Calculated properties

* C4H7NO4 (aspartic acid) (C2/c): r2SCAN+rVV10 shifted to the HSE06 gap threshold energy for direct absorption of 1 per micrometer 6.69 eV, calculated absorption edge offset above E_g 0.27 eV, threshold energy for direct absorption of 10 per micrometer 7.42 eV, coefficient of direct absorption for 589 nm light 0.00 per μm, η_max of an ideal 0.5 μm thick solar cell (direct transitions only) 0.0 %
* K4GeO4 (potassium orthogermanate) (P-1): r2SCAN shifted to the HSE06 gap threshold energy for direct absorption of 1 per micrometer 5.02 eV, calculated absorption edge offset above E_g 0.48 eV, threshold energy for direct absorption of 10 per micrometer 5.55 eV, coefficient of direct absorption for 589 nm light 0.00 per μm, η_max of an ideal 0.5 μm thick solar cell (direct transitions only) 0.0 %
* SnScCsI6 (P312): r2SCAN+rVV10 shifted to the HSE06 gap threshold energy for direct absorption of 1 per micrometer 3.00 eV, calculated absorption edge offset above E_g 0.01 eV, threshold energy for direct absorption of 10 per micrometer 3.00 eV, coefficient of direct absorption for 589 nm light 0.00 per μm, η_max of an ideal 0.5 μm thick solar cell (direct transitions only) 2.9 %
* RbIO4 (rubidium periodate) (I41/a): r2SCAN shifted to the HSE06 gap threshold energy for direct absorption of 1 per micrometer 4.80 eV, calculated absorption edge offset above E_g 0.23 eV, threshold energy for direct absorption of 10 per micrometer 5.17 eV, coefficient of direct absorption for 589 nm light 0.00 per μm, η_max of an ideal 0.5 μm thick solar cell (direct transitions only) 0.0 %